Formula  Symmetry  Theory  Mean interband ε2 from 800 to 2500 nm
orthorhombic HfPt2Cu  Pmmn  r2SCAN meta-GGA  22
trigonal MoAl5  P321  r2SCAN meta-GGA  23
Ti4GaSi7  I-4m2  r2SCAN meta-GGA  32
trigonal BaYAu2Sb2  P-3m1  r2SCAN+rVV10  8.6
orthorhombic LaIr3Si2  Imma  r2SCAN meta-GGA  25
rhombohedral Zr6RhZn  R-3  r2SCAN meta-GGA  56
trigonal SrCaZn2Si2  P-3m1  r2SCAN meta-GGA  8.5
LaRuGeSi2  I4mm  r2SCAN meta-GGA  29
Sc8CO3N3  R-3m  r2SCAN meta-GGA  11
monoclinic Cs3YTh2S6  C2/m  r2SCAN+rVV10  3.3
rhombohedral Y3Cu2Al7  R-3m  r2SCAN meta-GGA  28
hexagonal Nb3Te4  P63/m  r2SCAN+rVV10  8.5
monoclinic Pt7Al3  C2/m  r2SCAN meta-GGA  44
monoclinic RhBiSb  P21/c  r2SCAN meta-GGA  35
hexagonal Zr5Sn3Se  P63/mcm  r2SCAN meta-GGA  35
Pd2CuIn  P4/mmm  r2SCAN meta-GGA  50
tetragonal Ti5Co4Au  P4/mmm  r2SCAN meta-GGA  29
hexagonal Hf3Nb2Sn3  P63/mcm  r2SCAN meta-GGA  28
tetragonal Ti2RuIr  P4/mmm  r2SCAN meta-GGA  23
monoclinic Ca2HfZrP4  P2/m  r2SCAN meta-GGA  8.8
tetragonal Zr2Pd9Ga  P4/mmm  r2SCAN meta-GGA  20
tetragonal Ba2PdAl7  P-4m2  r2SCAN meta-GGA  29
rhombohedral Sc4Ru2CuIn  R-3m  r2SCAN meta-GGA  30
tetragonal VW8  I4/mmm  r2SCAN meta-GGA  26